Computed values

Formula & Space group & Case & observed & Theory & Remark & Result \\
\hline
Pd3Mn7 & C2/m & - & - & hybrid DFT (HSE06) & - & calculated band-gap energy 0.00 eV \\
BaPbTi₂O₆ & #25 & in the unit cell of BaPbSn₂O₆ & - & DFT (r2SCAN) & - & average nearest-neighbor distance ⟨d_NN⟩ 2.071 Å; avg. NN distance at the Ti site (6 neighbors) 2.069 Å \\
Ga₂Al₆N₄Sb₃As & #8 & +4.5% uniaxial deformation along [010] & - & DFT-PBEsol & - & average DOS within approximately ±0.4 eV of the Fermi level 0.224 states/eV per atom; E(ε) − E(0) 9.188 meV per atom; uniaxial tensile stress (negative in compression) 3.679 GPa \\
Ta₄OsFe₃ & #123 & - & - & DFT (r2SCAN) & - & enthalpy of formation -0.17 eV per atom \\
zinc-blende cadmium(II) sulfide & - & +2% uniaxial deformation along [110] & unstrained CdS (sphalerite, F-43m): band gap 2.4 eV & PBE0 & - & calculated minimum vertical band gap 2.568 eV \\
MnNi₅Al & #123 & - & - & hybrid DFT (HSE06) & not the ground state; doubtful: it relaxed to a cell whose proportions differ from the given one's by over 8% & enthalpy of formation -0.08 eV per atom \\
Rh2Cu4Al9 & P-3m1 & - & - & SevenNet-0 (machine-learned potential) & - & modulus of rigidity (Hill average) 24.77 GPa; E_VRH 69.37 GPa; c11 145.9 GPa; c12 102.1 GPa; c13 89.37 GPa; c33 195.4 GPa \\
Pb₃SnMgTe₅ & #160 & - & - & MACE-MPA-0 (machine-learned potential) & - & c44 29.57 GPa; Voigt-Reuss-Hill Poisson ratio ν_VRH 0.279; longitudinal sound velocity v_l (polycrystalline) 3.072 km s⁻¹; transverse wave speed c_T in a polycrystalline solid 1.701 km s⁻¹; Debye temperature derived from elastic moduli 175.6 K \\
HfIr & #123 & in the unit cell of NbIr & - & SCAN & - & average DOS within approximately ±0.2 eV of the Fermi level 0.674 states/eV per atom; mean Fermi speed 6.998 10⁵ m/s \\
VNiBi & #194 & - & - & hybrid DFT (HSE06) & not the ground state; doubtful: it includes the strain energy of another functional's geometry & enthalpy of formation 0.00 eV per atom \\
WMn2GaB4 & Pmmm & - & - & DFT (r2SCAN) & doubtful & V/N 9.3 A^3/atom \\
MgCd2Te3 & Cc & +1% uniaxial strain along [010], other dimensions held & - & DFT (r2SCAN) & - & calculated band-gap energy 1.71 eV \\
MgCdY₆Zn₄ & #123 & - & - & DFT-PBEsol & - & average DOS within approximately ±0.4 eV of the Fermi level 0.888 states/eV per atom; modulus of rigidity (Hill average) 31.72 GPa; E_VRH 80.81 GPa; c11 88.49 GPa; c12 45.81 GPa; c13 48.11 GPa \\
MoNbAs₃ & #12 & ε_biax = -0.8% in the (100) plane & - & DFT (r2SCAN) & - & maximum distance from Mo to its first-shell neighbors 2.623 Å; strain perpendicular to the (100) plane 0.367 % \\
Zr8Co2N & C2/m & - & - & SevenNet-0 (machine-learned potential) & - & bulk modulus B 107 GPa \\
CrPt3As2 & Ibam & - & - & hybrid DFT (HSE06) & not the ground state & calculated band-gap energy 0.00 eV \\